α-cristobalite SiO2(101) with 4.9 single silanols per nm², intact adsorbed PF5, coverage 0.61 per nm² | r2SCAN on r2SCAN+rVV10 geometries (remark: at best metastable, as a reacted form is lower) | adsorbate-induced vacuum level shift relative to the adsorbate-free surface: 0.47 eV
monoclinic Ga₂O₃, N interstitial (Nᵢ), charge +1, spin 1, about Cs symmetry, nucleus: O with 4 Ga at 1.89 to 2.10 Å, 2.81 Å from the atom with the most spin, mean of 2 alike | r2SCAN on HSE06 geometries (remark: in a test radical the isotropic part was over 25% off the all-electron value) | isotropic hyperfine interaction with the oxygen-17 nucleus: -5.83 MHz | anisotropic ¹⁷O hyperfine coupling constant b (A∥ = a + 2b): -2.54 MHz
cyclo[C(CHC)CCCHCHCH]* → CCHCHCHC(C)CHC* on Ru(10-11) | rev-vdW-DF2 (remark: not checked against measurements) | ΔE of reaction with adsorbates at infinite separation: -0.38 eV
the reaction SiCl3* → SiCl2* + Cl* on Si-terminated ZrSi2(021) (axes c < a < b) | RPBE//rev-vdW-DF2 (remark: not checked against measurements) | ΔE of reaction with adsorbates at infinite separation: -0.63 eV
amorphous oxide with a metal composition of In:Ga:Zn = 5:1:3, O atom (bonded to 1 In, 1 Ga and 2 Zn; 2.81 Å from the defect) at interstitial H (charge -1; as a hydroxyl; nearest metals Ga at 2.4 Å, Ga at 2.6 Å, Zn at 2.6 Å, In at 2.7 Å and In at 2.8 Å) | DFT (r2SCAN) (remark: not checked against measurements; a learned potential made the glass; it may ionize in a larger cell; metals trap two of the electrons, and in HSE06 such forms are almost never as stable as charge +1; includes a lasting rearrangement of the glass; without the cell's charged background, about 0.2 eV higher per unit of positive charge; with the core hole its sign may differ) | ΔE_B(O 1s, initial state) with respect to the pristine-film O average: 0.37 eV | O 1s binding energy shift without final-state effects, relative to the same atom in the absence of the defect: 0.32 eV
O₂ adsorbed on the fluorinated wurtzite ZnO(10-10) surface with a surface F density of 11.9 nm⁻², molecular adsorption, coverage 0.75 nm⁻² | ωB97M-V//r2SCAN+rVV10 (remark: not checked against measurements; the surface is metastable, as it has a lower form) | adsorption energy, negative when adsorption is favourable: -0.16 eV
otherwise H-covered Si(001)-2×1, with its top two layers of Ge, reaction Cl* + H* → HCl(g) (recombinative desorption; both atoms leave one Ge atom) with both atoms from the first of two neighbouring top atoms that aren't dimerised (GeH-Cl and GeH-H), 2.36 nm² cell | transition-state theory on HSE06-D3(BJ)//r2SCAN+rVV10 (remark: r2SCAN+rVV10 missed its lab check on barriers) | log₁₀ of the first-order rate constant for barrier crossing at 400 °C, in s⁻¹: -0.2 | log₁₀ of the first-order rate constant for barrier crossing at 600 °C, in s⁻¹: 3.0 | log₁₀ of the first-order rate constant for barrier crossing at 800 °C, in s⁻¹: 5.1 | log₁₀ of the first-order rate constant for barrier crossing at 1000 °C, in s⁻¹: 6.5
Si, Be at a substitutional site (Be_Si), minimum-energy configuration at every charge state | DD-r2SCAN (remark: the spin is unsure) | relaxation volume in charge state 0: -5.8 Å^3 | formation energy sensitivity to equibiaxial tensile strain in the (001) plane for the defect with charge 0, ∂E_form/∂ε: 45 meV/% | lowest slope of formation energy vs. tensile strain among defect orientations, uniaxial stress along [110], charge 0: -6 meV/% | strain sensitivity of the defect formation energy under [110] uniaxial tensile stress, signed maximum over orientations (q = 0): 48 meV/%